Calculated properties

| compound | system | theory | remark | ω_harm of the guest (highest mode, fixed host) [cm^-1] | 2nd highest harmonic frequency of the guest (host atoms fixed) [cm^-1] | 3rd highest harmonic frequency from the guest-only partial Hessian [cm^-1] | guest harm. vib. freq. (4th highest, glass fixed) [cm^-1] | guest harm. vib. freq. (5th highest, glass fixed) [cm^-1] |
|---|---|---|---|---|---|---|---|---|
| SiO₂ (amorphous, low density) | one H2 molecule, static structure, most stable location in one simulation box, center-to-nearest-atom distance in undisturbed glass: 3.05 Å, shortest contact: H···O 2.75 Å | r2SCAN+rVV10 | the glass is a bond-switching model | 4350 | 250 | 210 | 200 | 140 |